Relaxed structures from a DFT study of Al on N's site in AlN (P63mc)

They can include metastable forms and reference structures, such as a clean host or a free molecule. Learned potentials proposed many of the starting structures, and made any amorphous part.

A periodic cell (Al81N79, charge -2), relaxed in HSE06:
160
Lattice="-12.4285 0 0 6.2142 -5.3817 9.9579 -1.5536 13.4542 0" pbc="T T T"
Al -9.261 1.811 0.008
Al -6.276 1.815 0.008
Al -1.553 4.41 0.007
Al -4.719 4.551 0.004
Al -1.525 9.769 0.002
Al -12.181 1.942 0.137
Al -3.355 1.944 0.14
Al -3.105 12.243 0.137
N -10.889 -0.893 1.9
N -7.768 -0.883 1.873
N -4.645 -0.888 1.901
N -9.296 1.799 1.913
N -6.239 1.803 1.915
N -10.847 4.503 1.895
N -7.769 4.482 1.887
N -4.687 4.515 1.914
N -1.553 4.477 1.922
N -9.312 7.184 1.882
N -6.221 7.167 1.869
N -3.111 7.16 1.901
N 0.001 7.152 1.872
N -4.669 9.825 1.894
N -1.546 9.823 1.898
N -10.878 9.864 1.883
N -7.763 9.873 1.88
N -1.553 -1.05 2.036
N -3.228 1.87 2.041
N 0.121 1.865 2.037
Al -1.554 0.892 2.174
Al -10.877 11.677 2.442
Al -7.765 11.682 2.442
Al -10.836 0.89 2.539
Al -7.768 0.896 2.504
Al -4.699 0.894 2.541
Al -9.318 3.588 2.495
Al -6.219 3.591 2.501
Al -3.128 3.633 2.544
Al 0.022 3.629 2.539
Al -10.872 6.281 2.461
Al -7.759 6.27 2.456
Al -4.673 6.292 2.499
Al -1.552 6.271 2.485
Al -6.217 8.949 2.459
Al 0 8.939 2.457
Al -9.317 8.979 2.454
Al -3.108 8.956 2.492
Al -4.688 11.615 2.531
Al -1.525 11.614 2.533
N -9.315 -1.77 4.328
N -6.22 -1.768 4.328
N -1.555 0.893 4.308
N -7.743 6.26 4.336
N 1.535 6.268 4.34
N -6.199 8.946 4.337
N -0.017 8.946 4.336
N -3.137 -1.817 4.417
N 0.029 -1.817 4.418
N -7.768 0.894 4.402
N -4.685 0.885 4.429
N 1.578 0.883 4.426
N -9.319 3.587 4.394
N -6.214 3.585 4.401
N -3.11 3.626 4.433
N 0 3.619 4.427
N -4.667 6.287 4.4
N -1.553 6.29 4.392
N -9.319 8.969 4.354
N -3.109 8.964 4.391
Al -1.554 -0.885 4.911
Al -3.088 1.786 4.916
Al -0.019 1.782 4.914
Al -9.318 7.132 4.871
Al -7.729 9.892 4.868
Al 1.516 9.889 4.865
Al -7.768 -0.909 4.973
Al -4.676 -0.908 4.994
Al 1.57 -0.908 4.995
Al -9.316 1.792 4.996
Al -6.221 1.79 4.999
Al -7.768 4.486 4.984
Al -4.67 4.495 4.999
Al -1.551 4.505 5.001
Al 1.56 4.493 4.993
Al -6.226 7.179 4.982
Al -3.108 7.177 4.988
Al 0.01 7.177 4.978
Al -4.668 9.851 4.987
Al -1.547 9.851 4.986
N -6.14 -3.543 6.705
N 3.033 -3.544 6.703
N -9.318 7.087 6.707
N -1.554 -0.897 6.843
N -3.103 1.804 6.847
N -0.005 1.792 6.843
N -3.106 -3.598 6.873
N -0.001 -3.596 6.873
N -7.768 -0.921 6.878
N -4.662 -0.898 6.882
N 1.558 -0.9 6.882
N -6.221 1.785 6.891
N 3.116 1.785 6.888
N -7.765 4.475 6.874
N -4.672 4.494 6.893
N -1.551 4.503 6.893
N 1.562 4.478 6.881
N -6.232 7.183 6.884
N -3.108 7.172 6.888
N 0.019 7.183 6.882
Al -9.322 8.972 7.09
Al -3.103 -1.798 7.444
Al -0.003 -1.795 7.446
Al -4.648 0.897 7.445
Al -1.556 0.895 7.426
Al 1.545 0.895 7.446
Al -3.106 3.594 7.45
Al 0.002 3.582 7.444
Al -6.214 -1.83 7.484
Al 3.107 -1.832 7.487
Al -7.769 0.867 7.481
Al -6.22 3.581 7.471
Al 3.112 3.58 7.47
Al -7.799 6.29 7.481
Al -4.678 6.293 7.483
Al -1.536 6.298 7.484
Al 1.588 6.293 7.483
Al -6.247 8.989 7.481
Al -3.107 8.974 7.466
Al 0.034 8.99 7.481
Al 4.659 -4.501 9.344
N -4.62 0.934 9.348
N -1.565 0.9 9.341
N 1.523 0.934 9.349
N -0.036 3.554 9.346
N -4.526 -4.455 9.369
N -1.554 -4.48 9.357
N 1.419 -4.449 9.369
N -3.083 -1.781 9.356
N -0.025 -1.773 9.362
N -6.117 -1.678 9.373
N 3.009 -1.677 9.379
N 4.662 0.86 9.376
N -6.187 3.532 9.364
N 3.111 3.536 9.371
N -3.102 3.613 9.355
N -7.715 6.119 9.367
N 1.505 6.124 9.368
N -4.676 6.29 9.377
N -1.537 6.303 9.377
Al -1.558 -0.882 9.943
Al -4.599 -0.836 9.95
Al -6.205 1.749 9.934
Al -3.093 1.825 9.933
Al -0.025 1.791 9.932
Al -4.669 4.492 9.936
Al -1.546 4.509 9.931
Al -3.108 7.189 9.936
Al 3.108 1.752 9.952
Al 1.525 4.39 9.952
Al -6.279 7.209 9.95
Al 0.069 7.216 9.951

A periodic cell (Al81N79, charge +4), relaxed in HSE06:
160
Lattice="-12.4285 0 0 6.2142 -5.3817 9.9579 -1.5536 13.4542 0" pbc="T T T"
Al -12.43 1.788 0.008
Al -6.213 1.798 0.026
Al -3.114 1.808 0.03
Al -4.667 4.487 0.02
Al -1.555 4.47 0.013
Al -4.685 9.869 0.002
Al -9.313 12.574 0.017
Al -6.212 12.573 0.021
Al -3.127 12.592 0.021
Al -12.563 9.047 1.538
N -1.658 9.93 1.783
N -10.872 -0.926 1.891
N -7.779 -0.927 1.915
N -4.654 -0.879 1.914
N -1.562 -0.883 1.909
N -9.313 1.763 1.899
N -6.216 1.791 1.921
N -3.106 1.81 1.923
N -0.002 1.775 1.902
N -10.866 4.387 1.855
N -7.766 4.478 1.903
N -4.661 4.49 1.918
N -1.534 4.509 1.913
N -9.324 7.177 1.891
N -6.208 7.178 1.897
N -3.082 7.186 1.895
N 0.089 7.239 1.948
N -7.688 9.906 1.859
N -4.657 9.871 1.896
N -10.887 9.758 1.95
Al -10.81 6.116 2.315
Al -9.154 8.993 2.323
Al -10.874 0.885 2.484
Al -7.762 0.887 2.5
Al -4.657 0.911 2.511
Al -1.562 0.904 2.499
Al -9.291 3.54 2.479
Al -6.207 3.583 2.507
Al -3.108 3.599 2.502
Al -0.014 3.552 2.481
Al -7.736 6.257 2.487
Al -4.651 6.276 2.489
Al -1.554 6.289 2.505
Al -6.175 8.964 2.477
Al -3.123 8.973 2.468
Al -10.887 11.658 2.507
Al -7.748 11.69 2.487
Al -4.662 11.669 2.49
Al -1.569 11.684 2.471
Al -11.212 8.265 3.437
N 1.517 6.42 4.272
N -9.461 8.931 4.276
N -9.328 -1.77 4.397
N -6.232 -1.805 4.385
N -3.107 -1.8 4.389
N 0.014 -1.806 4.37
N -7.765 0.912 4.403
N -4.668 0.894 4.418
N -1.551 0.901 4.396
N 1.55 0.9 4.381
N -9.326 3.611 4.384
N -6.216 3.592 4.42
N -3.118 3.587 4.41
N -0.002 3.608 4.378
N -7.771 6.277 4.392
N -4.66 6.278 4.396
N -1.573 6.275 4.398
N -6.236 8.962 4.373
N -3.094 8.963 4.369
Al 1.547 4.473 4.946
Al -7.755 -0.862 4.987
Al -4.66 -0.904 4.981
Al -1.564 -0.885 4.975
Al 1.541 -0.871 4.994
Al -9.329 1.795 4.972
Al -6.211 1.799 5
Al -3.108 1.786 4.985
Al 0.001 1.796 4.975
Al -7.762 4.478 4.991
Al -4.665 4.484 4.998
Al -1.573 4.457 4.984
Al -9.276 7.15 5.011
Al -6.206 7.173 4.975
Al -3.129 7.175 4.991
Al -7.756 9.876 4.96
Al -4.678 9.87 4.973
Al -1.675 9.937 5.023
Al -0.09 7.016 5.145
Al 1.649 10.031 5.145
N -6.243 -3.605 6.843
N 1.543 4.528 6.827
N -3.103 -3.6 6.864
N 0.015 -3.598 6.866
N 3.107 -3.572 6.945
N -7.776 -0.898 6.88
N -4.663 -0.917 6.881
N -1.541 -0.908 6.869
N 1.554 -0.897 6.883
N -6.212 1.802 6.939
N -3.1 1.785 6.893
N 0.006 1.802 6.87
N 3.1 1.795 6.867
N -7.773 4.494 6.916
N -4.667 4.482 6.937
N -1.553 4.496 6.882
N -9.341 7.191 6.865
N -6.213 7.183 6.868
N -3.106 7.178 6.882
N -0.007 7.175 6.944
Al -4.642 0.872 7.448
Al 0.005 3.59 7.447
Al 3.073 3.583 7.424
Al -7.767 6.312 7.444
Al -6.226 -1.803 7.458
Al -3.094 -1.806 7.454
Al 0.007 -1.784 7.487
Al 3.1 -1.753 7.524
Al -7.786 0.894 7.459
Al -1.536 0.887 7.458
Al 1.548 0.9 7.469
Al -6.226 3.595 7.467
Al -3.089 3.574 7.451
Al -4.665 6.299 7.462
Al -1.585 6.273 7.511
Al 1.564 6.279 7.512
Al -6.217 8.975 7.46
Al -3.114 8.964 7.484
Al -0.006 8.979 7.518
Al 3.113 8.969 7.515
N 0.011 3.582 9.343
N 3.048 3.576 9.314
N -7.789 6.344 9.327
N -4.662 -4.478 9.358
N -1.543 -4.486 9.373
N 1.554 -4.476 9.39
N 4.65 -4.47 9.385
N -6.226 -1.807 9.355
N -3.084 -1.816 9.352
N 0.009 -1.802 9.374
N 3.104 -1.783 9.399
N -4.631 0.86 9.378
N -1.536 0.883 9.364
N 1.557 0.891 9.369
N 4.655 0.889 9.374
N -3.069 3.578 9.378
N -4.657 6.292 9.375
N -1.554 6.291 9.386
N 1.554 6.283 9.387
N -6.24 3.605 9.537
Al -6.196 1.691 9.844
Al -4.566 4.524 9.85
Al 4.485 4.588 9.814
Al -4.647 -0.97 9.902
Al -3.072 1.769 9.912
Al 0.011 1.788 9.946
Al 3.093 1.791 9.947
Al -1.499 4.502 9.915
Al -6.221 7.194 9.95
Al -3.099 -3.6 9.955
Al -1.542 -0.913 9.954

A periodic cell (Al81N79, charge +4), relaxed in HSE06:
160
Lattice="-12.4285 0 0 6.2142 -5.3817 9.9579 -1.5536 13.4542 0" pbc="T T T"
Al -9.311 1.777 0.002
Al -6.22 1.799 0.022
Al -3.113 1.793 0.018
Al -6.19 7.183 0.008
Al -10.864 9.892 0
Al -7.749 9.91 0.031
Al -4.664 9.883 0.026
Al -1.556 9.889 0.019
Al -3.113 12.55 0.024
Al -12.419 12.554 0.001
Al -9.32 12.569 0.025
Al -6.212 12.577 0.037
Al -10.737 6.358 1.544
N -9.215 7.245 1.79
N -10.864 -0.916 1.9
N -7.771 -0.888 1.922
N -4.661 -0.88 1.93
N -1.556 -0.92 1.918
N -0.004 1.701 1.865
N -9.335 1.819 1.909
N -6.22 1.803 1.922
N -3.103 1.797 1.919
N -7.791 4.5 1.899
N -4.666 4.492 1.905
N -1.546 4.493 1.9
N -6.218 7.186 1.902
N -3.184 7.22 1.865
N -10.874 9.845 1.901
N -1.536 9.84 1.914
N -7.761 9.893 1.921
N -4.668 9.882 1.917
N -10.96 4.551 1.954
N 0.016 7.071 1.958
Al -0.061 3.431 2.325
Al -1.718 6.309 2.331
Al -10.853 0.863 2.482
Al -7.768 0.906 2.505
Al -4.669 0.906 2.514
Al -1.58 0.857 2.494
Al -9.318 3.598 2.506
Al -6.225 3.59 2.494
Al -3.136 3.576 2.498
Al -7.751 6.286 2.474
Al -4.699 6.279 2.484
Al -9.304 8.998 2.48
Al -6.215 8.982 2.498
Al -3.123 9.005 2.49
Al 0.015 8.973 2.512
Al -10.868 11.656 2.497
Al -7.764 11.684 2.515
Al -4.674 11.667 2.514
Al -1.545 11.655 2.493
Al 0.339 5.581 3.445
N 0.038 3.735 4.279
N -1.412 6.247 4.283
N -9.318 -1.786 4.397
N -6.21 -1.789 4.422
N -3.107 -1.785 4.417
N 0.003 -1.776 4.388
N -7.755 0.902 4.413
N -4.657 0.904 4.428
N -1.548 0.928 4.395
N 1.559 0.921 4.381
N -9.299 3.587 4.402
N -6.212 3.592 4.402
N -3.102 3.594 4.401
N -7.778 6.277 4.375
N -4.637 6.278 4.38
N -9.335 8.96 4.381
N -6.211 8.967 4.397
N -3.088 8.967 4.387
N 0.006 8.999 4.401
Al -7.765 -0.895 4.99
Al -4.658 -0.892 5.008
Al -1.549 -0.89 4.978
Al 1.555 -0.889 4.981
Al -9.3 1.771 4.989
Al -6.208 1.798 5.004
Al -3.112 1.794 4.999
Al 0.01 1.786 4.953
Al -7.744 4.488 4.996
Al -4.668 4.489 4.982
Al -1.597 4.466 5.02
Al -9.204 7.244 5.025
Al -6.194 7.184 4.981
Al -3.12 7.196 4.969
Al -7.753 9.876 4.985
Al -4.657 9.87 4.985
Al -1.567 9.91 4.993
Al 1.563 9.896 5
Al 1.646 4.328 5.149
Al -0.1 7.348 5.153
N 0.014 1.842 6.834
N -6.22 -3.602 6.885
N -3.097 -3.593 6.881
N 0.007 -3.583 6.884
N 3.103 -3.584 6.888
N -7.773 -0.896 6.898
N -4.661 -0.888 6.946
N -1.545 -0.892 6.874
N 1.551 -0.884 6.877
N -6.204 1.796 6.943
N -3.1 1.808 6.924
N 3.109 1.811 6.887
N -7.765 4.492 6.888
N -4.658 4.498 6.874
N -1.533 4.507 6.874
N 1.562 4.487 6.949
N -9.336 7.164 6.868
N -6.212 7.171 6.872
N -3.077 7.168 6.851
N 0 7.195 6.951
Al -1.518 0.896 7.429
Al -6.232 -1.811 7.455
Al -3.084 -1.804 7.458
Al 0.004 -1.787 7.474
Al 3.094 -1.787 7.472
Al -7.782 0.891 7.458
Al -4.646 0.906 7.472
Al 1.551 0.905 7.454
Al -6.206 3.613 7.468
Al -3.105 3.627 7.452
Al -0.01 3.593 7.518
Al 3.141 3.587 7.516
Al -7.755 6.28 7.488
Al -4.652 6.29 7.468
Al -1.561 6.286 7.526
Al 1.557 6.29 7.521
Al -6.204 8.965 7.463
Al -3.097 8.972 7.475
Al -0.001 9.015 7.53
Al 3.093 8.976 7.48
N -1.493 0.89 9.32
N -3.084 3.658 9.335
N -4.65 -4.491 9.362
N -1.548 -4.485 9.374
N 1.55 -4.471 9.403
N 4.64 -4.503 9.368
N -6.243 -1.826 9.384
N -3.098 -1.8 9.376
N -0.003 -1.795 9.374
N 3.093 -1.798 9.376
N 1.544 0.897 9.35
N 4.626 0.894 9.384
N -6.213 3.607 9.381
N -0.003 3.597 9.394
N 3.11 3.606 9.39
N -7.77 6.287 9.378
N -4.65 6.289 9.365
N -1.547 6.301 9.396
N 1.548 6.287 9.393
N -4.633 0.917 9.543
Al -4.674 -0.998 9.848
Al -2.93 1.902 9.82
Al -6.223 -3.655 9.915
Al 4.63 -0.913 9.923
Al -6.305 1.838 9.856
Al 3.055 1.817 9.922
Al -1.539 -0.895 9.95
Al 1.542 -0.897 9.954

A periodic cell (Al81N79, charge +2), relaxed in HSE06:
160
Lattice="-12.4285 0 0 6.2142 -5.3817 9.9579 -1.5536 13.4542 0" pbc="T T T"
Al -6.228 1.805 0.045
Al -3.097 1.807 0.045
Al -4.655 4.481 0.015
Al -6.189 7.171 0.001
Al -7.75 9.881 0.018
Al -4.664 9.867 0.012
Al -3.123 12.548 0.005
Al -9.325 12.555 0.028
Al -6.216 12.566 0.02
Al -10.731 6.131 1.547
N -10.846 4.311 1.693
N -9.268 7.19 1.804
N -10.876 -0.913 1.891
N -7.763 -0.906 1.919
N -4.661 -0.894 1.921
N -1.567 -0.907 1.901
N -9.306 1.752 1.887
N -6.218 1.8 1.934
N -3.101 1.802 1.935
N -0.006 1.758 1.888
N -7.77 4.482 1.889
N -4.65 4.485 1.916
N -1.534 4.479 1.901
N -6.211 7.164 1.904
N -3.09 7.179 1.909
N -10.874 9.864 1.893
N -7.766 9.859 1.908
N -4.662 9.859 1.909
N -1.55 9.855 1.891
N 0.105 7.112 1.99
Al -1.577 6.257 2.446
Al -10.87 0.878 2.48
Al -7.758 0.884 2.508
Al -4.66 0.901 2.508
Al -1.559 0.884 2.499
Al -9.3 3.539 2.452
Al 0.018 3.545 2.459
Al -6.212 3.592 2.503
Al -3.1 3.587 2.51
Al -7.771 6.269 2.486
Al -4.661 6.276 2.488
Al -9.326 8.971 2.476
Al -6.216 8.961 2.489
Al -3.105 8.983 2.491
Al 0.01 9.02 2.521
Al -10.874 11.667 2.495
Al -7.763 11.658 2.502
Al -4.67 11.657 2.5
Al -1.561 11.669 2.48
Al 0.754 6.286 3.775
N -9.316 -1.759 4.391
N -6.207 -1.789 4.409
N -3.124 -1.802 4.406
N -0.036 -1.716 4.375
N -7.742 0.893 4.408
N -4.658 0.913 4.421
N -1.586 0.897 4.4
N 1.561 0.889 4.384
N -9.284 3.516 4.355
N -0.032 3.484 4.37
N -6.215 3.609 4.407
N -3.087 3.625 4.414
N -7.854 6.297 4.387
N -4.644 6.292 4.387
N -1.336 6.328 4.384
N -9.34 9.013 4.369
N -6.228 8.957 4.382
N -3.104 8.98 4.391
N -0.086 9.21 4.399
Al 1.57 4.27 4.945
Al -7.761 -0.891 4.979
Al -4.664 -0.887 4.993
Al -1.587 -0.877 4.972
Al 1.549 -0.89 4.98
Al -9.303 1.747 4.98
Al -0.012 1.726 4.98
Al -6.209 1.807 4.996
Al -3.109 1.814 4.992
Al -7.79 4.489 4.973
Al -4.659 4.5 4.983
Al -1.505 4.472 4.995
Al -6.243 7.173 4.972
Al -3.101 7.196 4.975
Al -9.398 7.261 5.007
Al -7.768 9.868 4.966
Al -4.683 9.852 4.97
Al 1.551 9.929 4.993
Al -1.638 10.002 4.998
Al -0.172 7.642 5.323
N 1.546 4.497 6.834
N -6.23 -3.61 6.86
N -3.11 -3.616 6.861
N -0.01 -3.569 6.896
N 3.091 -3.577 6.897
N -7.777 -0.889 6.879
N -4.66 -0.898 6.925
N -1.549 -0.895 6.864
N 1.551 -0.893 6.883
N -6.201 1.795 6.928
N -3.106 1.803 6.92
N 0.011 1.794 6.875
N 3.109 1.797 6.884
N -7.778 4.487 6.874
N -4.664 4.496 6.879
N -1.535 4.51 6.88
N -9.353 7.178 6.882
N -6.229 7.166 6.866
N -3.094 7.169 6.862
N -0.053 7.26 7.08
Al -6.245 -1.821 7.425
Al -3.078 -1.825 7.421
Al -1.531 0.889 7.444
Al -3.102 3.622 7.444
Al -0.002 -1.774 7.484
Al 3.103 -1.779 7.479
Al -7.773 0.895 7.466
Al -4.65 0.895 7.477
Al 1.558 0.896 7.473
Al -6.218 3.609 7.458
Al 0.002 3.585 7.469
Al 3.104 3.593 7.467
Al -7.785 6.281 7.461
Al -4.669 6.289 7.461
Al -1.582 6.279 7.54
Al 1.53 6.288 7.479
Al -6.225 8.96 7.456
Al -3.108 8.966 7.477
Al 3.088 8.974 7.482
Al -0.011 9.069 7.61
N -6.263 -1.847 9.31
N -3.047 -1.85 9.302
N -1.509 0.882 9.335
N -3.094 3.635 9.338
N -4.663 -4.492 9.355
N -1.536 -4.503 9.371
N 4.639 -4.499 9.374
N 0.011 -1.794 9.38
N 3.107 -1.791 9.38
N 1.568 0.892 9.376
N 4.663 0.894 9.388
N -6.214 3.599 9.375
N 0.003 3.584 9.369
N 3.103 3.589 9.366
N -7.779 6.282 9.361
N -4.661 6.288 9.361
N -1.561 6.28 9.414
N 1.542 6.268 9.374
N 1.553 -4.451 9.46
N -4.633 0.871 9.516
Al -4.653 -1.099 9.775
Al -2.972 1.874 9.842
Al -3.092 -3.629 9.948
Al -1.54 -0.909 9.944
Al 4.66 -0.917 9.949
Al -6.262 1.833 9.894
Al -6.229 -3.63 9.95
Al 3.098 1.801 9.954
Al -4.655 4.506 9.954
Al 4.648 4.5 9.954
Al -6.22 7.172 9.951

A periodic cell (Al81N79, charge +1, net moment 1 μB), relaxed in HSE06:
160
Lattice="-12.4285 0 0 6.2142 -5.3817 9.9579 -1.5536 13.4542 0" pbc="T T T"
Al -12.447 1.758 0
Al -9.309 1.761 0.001
Al -6.224 1.801 0.031
Al -3.106 1.805 0.029
Al -4.656 4.484 0.014
Al -1.558 4.474 0.005
Al -3.108 7.179 0.006
Al -10.873 9.878 0.007
Al -7.752 9.882 0.01
Al -1.565 9.873 0.005
Al -12.438 12.554 0.006
Al -9.331 12.554 0.028
Al -6.217 12.567 0
Al -10.715 6.115 1.547
N -10.856 4.288 1.67
N -9.232 7.206 1.753
N -10.877 -0.914 1.901
N -7.769 -0.908 1.921
N -4.659 -0.891 1.906
N -1.565 -0.909 1.898
N -9.309 1.757 1.895
N -6.219 1.798 1.925
N -3.104 1.802 1.923
N -0.009 1.761 1.893
N -7.776 4.485 1.891
N -4.655 4.485 1.915
N -1.537 4.487 1.909
N -6.199 7.17 1.892
N -3.075 7.174 1.906
N -1.544 9.845 1.899
N -10.874 9.853 1.905
N -7.759 9.867 1.901
N -4.657 9.863 1.898
N 0.127 7.105 2.002
Al -10.874 0.88 2.484
Al -7.762 0.884 2.506
Al -4.66 0.902 2.501
Al -1.562 0.885 2.495
Al -9.315 3.552 2.469
Al -6.217 3.591 2.501
Al -3.101 3.59 2.511
Al 0.012 3.559 2.463
Al -7.76 6.277 2.484
Al -4.651 6.28 2.489
Al -1.546 6.262 2.532
Al -9.313 8.968 2.477
Al -6.21 8.964 2.483
Al -3.106 8.971 2.496
Al 0.012 8.987 2.539
Al -10.877 11.655 2.502
Al -7.76 11.662 2.495
Al -4.67 11.658 2.494
Al -1.56 11.657 2.484
Al 1.262 6.427 3.837
N -9.327 -1.787 4.397
N -6.197 -1.765 4.402
N -3.126 -1.791 4.401
N -0.032 -1.742 4.378
N -7.75 0.882 4.405
N -4.66 0.915 4.413
N -1.586 0.892 4.396
N 1.554 0.883 4.387
N -9.291 3.509 4.371
N -0.05 3.499 4.364
N -6.225 3.596 4.403
N -3.108 3.608 4.413
N -7.766 6.299 4.387
N -4.684 6.285 4.386
N -1.616 6.32 4.424
N -6.219 8.97 4.382
N -3.129 8.985 4.397
N -9.289 9.066 4.373
N -0.096 9.122 4.421
Al 1.543 4.296 4.943
Al -7.771 -0.903 4.975
Al -4.66 -0.873 4.992
Al -1.578 -0.884 4.967
Al 1.545 -0.902 4.98
Al -9.307 1.746 4.982
Al -0.017 1.742 4.97
Al -6.216 1.801 4.992
Al -3.112 1.812 4.989
Al -7.791 4.491 4.972
Al -4.673 4.497 4.978
Al -1.536 4.503 4.984
Al -6.216 7.183 4.982
Al -3.173 7.194 4.995
Al -9.227 7.318 5.02
Al -7.741 9.907 4.97
Al -4.681 9.867 4.973
Al 1.538 9.878 4.995
Al -1.631 9.961 5.002
Al -0.266 7.431 5.217
N 1.549 4.489 6.842
N -6.222 -3.599 6.865
N -3.118 -3.605 6.865
N -0.026 -3.566 6.901
N 3.094 -3.582 6.898
N -7.782 -0.891 6.874
N -4.662 -0.893 6.924
N -1.549 -0.894 6.858
N 1.548 -0.896 6.883
N -6.204 1.792 6.92
N -3.11 1.8 6.919
N 0.011 1.796 6.867
N 3.11 1.792 6.885
N -7.778 4.488 6.877
N -4.674 4.497 6.878
N -1.545 4.505 6.879
N -9.328 7.189 6.889
N -6.23 7.175 6.881
N -3.131 7.18 6.893
N -0.078 7.239 7.034
Al -6.249 -1.813 7.427
Al -3.078 -1.818 7.42
Al -1.528 0.889 7.434
Al -3.108 3.624 7.435
Al 1.521 6.296 7.436
Al -0.005 -1.778 7.483
Al 3.099 -1.786 7.476
Al -7.774 0.893 7.468
Al -4.655 0.898 7.483
Al 1.557 0.896 7.47
Al -6.222 3.602 7.462
Al -0.002 3.591 7.461
Al 3.102 3.591 7.464
Al -7.778 6.278 7.476
Al -4.682 6.286 7.48
Al -1.602 6.279 7.53
Al -6.225 8.967 7.467
Al -3.119 8.97 7.485
Al 3.093 8.982 7.486
Al -0.022 9.036 7.552
N -6.272 -1.845 9.307
N -3.047 -1.847 9.298
N -1.501 0.879 9.319
N -3.099 3.641 9.326
N -4.665 -4.489 9.366
N -1.544 -4.5 9.38
N 1.55 -4.456 9.425
N 4.641 -4.496 9.377
N 0.009 -1.792 9.38
N 3.106 -1.789 9.379
N 1.571 0.893 9.371
N 4.668 0.894 9.383
N -6.214 3.591 9.378
N 0.001 3.585 9.362
N 3.106 3.586 9.365
N -7.777 6.276 9.373
N -4.67 6.281 9.378
N -1.568 6.282 9.409
N 1.541 6.273 9.35
N -4.632 0.868 9.507
Al -4.659 -1.101 9.767
Al -2.966 1.876 9.82
Al -1.542 -0.905 9.945
Al -6.262 1.827 9.927
Al 0.029 1.792 9.953
Al 1.552 4.489 9.955
Al 3.088 7.165 9.956

A periodic cell (Al81N79, charge +2, net moment 2 μB), relaxed in HSE06:
160
Lattice="-12.4285 0 0 6.2142 -5.3817 9.9579 -1.5536 13.4542 0" pbc="T T T"
Al -9.303 1.758 0.001
Al -6.215 1.795 0.029
Al -3.102 1.797 0.027
Al -4.652 4.478 0.009
Al -1.559 4.467 0.004
Al -3.109 7.177 0.004
Al -10.865 9.883 0.002
Al -7.743 9.888 0.016
Al -4.657 9.869 0.005
Al -1.563 9.878 0.006
Al -3.118 12.548 0.008
Al -12.432 12.555 0.005
Al -9.325 12.557 0.028
Al -6.21 12.566 0.015
Al -10.709 6.191 1.45
N -9.221 7.21 1.747
N -10.854 4.393 1.757
N -10.871 -0.91 1.9
N -7.766 -0.903 1.922
N -4.653 -0.893 1.915
N -1.555 -0.908 1.905
N -9.311 1.776 1.898
N -6.212 1.794 1.924
N -3.099 1.795 1.922
N 0.001 1.775 1.894
N -7.766 4.485 1.887
N -4.651 4.481 1.911
N -1.539 4.483 1.907
N -6.19 7.174 1.888
N -3.074 7.174 1.902
N -1.536 9.843 1.903
N -10.867 9.853 1.902
N -7.753 9.87 1.905
N -4.65 9.864 1.903
N 0.145 7.093 2.023
Al -10.869 0.884 2.485
Al -7.76 0.89 2.505
Al -4.656 0.899 2.506
Al -1.555 0.887 2.497
Al -9.303 3.566 2.472
Al -6.21 3.586 2.498
Al -3.104 3.582 2.507
Al 0.006 3.564 2.467
Al -7.74 6.275 2.468
Al -4.649 6.275 2.484
Al -1.563 6.253 2.517
Al -9.303 8.974 2.472
Al -6.203 8.966 2.485
Al -3.102 8.969 2.496
Al 0.019 8.994 2.522
Al -10.871 11.659 2.499
Al -7.757 11.666 2.5
Al -4.662 11.658 2.499
Al -1.551 11.659 2.485
Al 1.208 6.456 3.755
N -9.324 -1.797 4.395
N -6.201 -1.775 4.405
N -3.117 -1.794 4.404
N -0.013 -1.762 4.38
N -7.755 0.89 4.407
N -4.658 0.906 4.419
N -1.571 0.891 4.399
N 1.559 0.889 4.386
N -0.036 3.531 4.368
N -9.313 3.552 4.375
N -6.224 3.587 4.402
N -3.109 3.595 4.411
N -7.752 6.284 4.37
N -4.688 6.276 4.38
N -1.639 6.298 4.412
N -9.299 9.029 4.373
N -6.215 8.967 4.385
N -3.117 8.976 4.397
N -0.059 9.046 4.416
Al -7.77 -0.902 4.976
Al -4.657 -0.885 4.993
Al -1.565 -0.893 4.968
Al 1.554 -0.899 4.98
Al -9.31 1.763 4.979
Al -6.213 1.795 4.993
Al -3.108 1.801 4.99
Al -0.008 1.751 4.969
Al 1.534 4.305 5.008
Al -7.779 4.487 4.974
Al -4.673 4.488 4.975
Al -1.552 4.488 4.988
Al -6.211 7.181 4.979
Al -3.192 7.188 4.994
Al -9.197 7.278 5.002
Al -7.744 9.895 4.972
Al -4.673 9.866 4.976
Al -1.609 9.941 4.994
Al 1.55 9.875 4.999
Al -0.358 7.392 5.228
N -6.22 -3.603 6.868
N -3.11 -3.606 6.87
N -0.008 -3.583 6.89
N 3.1 -3.589 6.894
N -7.776 -0.897 6.877
N -4.657 -0.899 6.925
N -1.542 -0.905 6.861
N 1.555 -0.898 6.881
N -6.201 1.79 6.927
N -3.101 1.796 6.922
N 0.018 1.799 6.864
N 3.113 1.796 6.881
N -7.775 4.487 6.876
N -4.67 4.496 6.875
N -1.541 4.501 6.879
N 1.55 4.486 6.872
N -9.335 7.176 6.868
N -6.228 7.172 6.878
N -3.12 7.175 6.889
N -0.058 7.214 7.01
Al -6.24 -1.816 7.435
Al -3.077 -1.82 7.43
Al -1.517 0.881 7.427
Al -3.106 3.623 7.431
Al 0.006 -1.789 7.478
Al 3.104 -1.792 7.476
Al -7.775 0.887 7.459
Al -4.648 0.893 7.465
Al 1.563 0.893 7.466
Al -6.217 3.605 7.456
Al -0.006 3.584 7.476
Al 3.112 3.586 7.476
Al -7.775 6.276 7.476
Al -4.677 6.285 7.479
Al -1.598 6.268 7.541
Al 1.534 6.286 7.464
Al -6.219 8.964 7.467
Al -3.111 8.967 7.484
Al -0.008 9.022 7.547
Al 3.098 8.974 7.481
N -6.256 -1.841 9.327
N -3.055 -1.84 9.32
N -1.486 0.874 9.315
N -3.09 3.65 9.323
N -4.659 -4.489 9.367
N -1.539 -4.498 9.379
N 1.557 -4.467 9.418
N 4.648 -4.501 9.373
N 0.015 -1.801 9.375
N 3.111 -1.797 9.377
N 1.578 0.889 9.367
N 4.664 0.888 9.379
N -6.211 3.598 9.377
N 0.005 3.585 9.37
N 3.112 3.586 9.371
N -7.774 6.278 9.371
N -4.664 6.283 9.376
N -1.559 6.285 9.412
N 1.548 6.274 9.363
N -4.627 0.881 9.493
Al -4.656 -1.094 9.8
Al -2.932 1.891 9.794
Al -1.531 -0.91 9.943
Al -6.274 1.833 9.874
Al -6.228 -3.629 9.957
Al 0.042 1.79 9.951
